Calculated properties

At the r²SCAN level, CaCd₂P₂ in No. 164 shows a net magnetization of 0.00 μB/atom.
At the r²SCAN level, ThPd₃ in No. 221 shows a net magnetization of 0.00 μB/atom.
At the r2SCAN+D4 level, Sb2OS2 in P21/m shows a net magnetization of 0.00 μB/atom.
At the r2SCAN+rVV10 level, RbFeSe₂ in No. 122 shows a net magnetization of 0.00 μB/atom.
At the r²SCAN level, pyrite-type ruthenium oxide shows a net magnetization of 0.00 μB/atom.
At the r²SCAN level, Ti₂Hg₂C in No. 164 shows a net magnetization of 0.00 μB/atom.
According to r2SCAN+rVV10, NaAgPb₂Cl₆ in No. 146 has a net magnetization of 0.00 μB/atom.
At the r²SCAN level, Cu₃AsS₄ in No. 215 shows a net magnetization of 0.00 μB/atom.
According to r²SCAN, SmPdP in No. 194 (remark: 4f moments left out) has a net magnetization of 0.00 μB/atom.
At the r2SCAN+rVV10 level, La3H7 in P-3m1 shows a net magnetization of 0.00 μB/atom.
At the r²SCAN level, YCuGe in No. 194 shows a net magnetization of 0.00 μB/atom.
According to r²SCAN, FeGe in C2/m has a net magnetization of 1.14 μB/atom. Measurements on FeGe (B20, P213) find a saturation moment per atom of 0.5 μB (bulk, field-saturated helimagnet).
According to r²SCAN, Rb₆(TeO₃)TeF₂ in No. 156 has a net magnetization of 0.00 μB/atom.
At the r²SCAN level, CaNi₂Zn₂ in No. 139 shows a net magnetization of 0.00 μB/atom.
At the r2SCAN+rVV10 level, AcBiBr₆ in No. 174 shows a net magnetization of 0.00 μB/atom.
At the optB86b-vdW level, MgPtI₆ in No. 148 shows a net magnetization of 0.00 μB/atom.